r²SCAN predicts that Ba2ZrPbO6 (P4/mmm) has a Voigt–Reuss–Hill shear modulus of 87.51 GPa, a VRH-averaged elastic modulus E of 219.4 GPa, an elastic stiffness c11 of 290.3 GPa, an elastic stiffness c12 of 76.38 GPa and an elastic stiffness c13 of 77.37 GPa.
LDA gives Al2NP (P3m1) (pressurized to 3 GPa) a (V − V_0)/V_0 of -2.345 %.
PBE+D3(BJ) predicts that ScVTe4 (P-6m2) has a cell volume per atom of 26.1 Å³ per atom.
GGA-PBEsol gives LaPdFeGe2 (F222) (biaxially strained by -2.4% in the (001) plane) a DOS near E_F (about ±0.4 eV) of 0.784 states/eV per atom, a maximum atom-resolved spin moment of 2.051 μ_B, a ΔE vs. the undeformed cell of 10.38 meV/atom and a mean biaxial stress (tension positive) of -3.633 GPa.
MACE-MPA-0 (machine-learned potential) predicts that MgIn2GeO6 (P-6m2) (remark: without LO-TO splitting) has a highest-frequency Γ mode without LO–TO splitting of 731 1/cm.
rev-vdW-DF2 predicts that YGe2SbTe5 (P3m1) (pressurized to 1 GPa) has a (V − V_0)/V_0 of -2.260 %.
rigid-ion Morse (force field) predicts that ZnSnO3 (C2/m) has a Voigt–Reuss–Hill shear modulus of 76.44 GPa and a VRH-averaged elastic modulus E of 194.7 GPa.
PBE+D3(BJ) predicts that TiPtSSe3 (P3m1) has a cell volume per atom of 20.2 Å³ per atom.
optB88-vdW gives Mg2ZnO3 (P-3m1) (biaxially strained by -0.5% in the (11-20) plane) an electron effective mass m* of 0.30 m_0.
GGA-PBEsol predicts that K6Si2O7 (P2_1/c) (remark: doubtful) has a hole conductivity effective mass (directional harmonic mean) of 7.288 m_0.
GGA-PBE predicts that ZrTi2TaSi4 (Pmmm) (pressurized to 16 GPa) has a DOS near E_F (about ±0.2 eV) of 0.499 states/eV per atom.
GGA-PBE predicts that Pd3AuCu4 (Pmm2) (remark: doubtful: it includes the strain energy of another functional's geometry) has a formation energy from the elements of -0.07 eV atom⁻¹.
WC gives a 2D form of SnBiSbTe4 (biaxial strain ε_∥ = +1.5%) an electron affinity χ of 4.59 eV.
GGA-PBE gives hexagonal Ni2In (pressurized to 10 GPa) a lattice constant a of 4.235 Å, a lattice parameter c of 5.135 Å, a mass density of 9.671 g/cm^3, a mean nearest-neighbor separation of 2.486 Å and a mean distance between the indium site and the 11 closest atoms of 2.640 Å. Experiment gives Ni2In (NiAs type, P63/mmc) at ambient pressure a = 4.2 Å.
GGA-PBE predicts that HfZrN2 (P4/mmm) has a compression modulus of 258 GPa.
GGA-PBEsol predicts that MnSnO3 (R3c) (biaxially strained by -4.5% in the (0001) plane, cell otherwise fixed) has a mean nearest-neighbor separation of 1.990 Å, a minimum first-shell distance around Sn of 2.001 Å and a largest Sn–ligand distance in the first coordination shell of 2.084 Å.